PBEsol on r²SCAN+rVV10 geometries run on a free-standing (001) film of 6 cation layers cut from monoclinic (P21/c) HfO2, 2×1 cell, bare, doped with 1 Ti for Hf per 53 Å² cell, dopants in the second cation layer (remark: not checked against measurements) finished: energy of solution of rutile TiO2 with formation of monoclinic HfO2 = 0.113 eV per Ti, change in the vacuum level difference across the slab relative to the undoped slab (surface closer to the dopants minus surface farther away) = -0.02 eV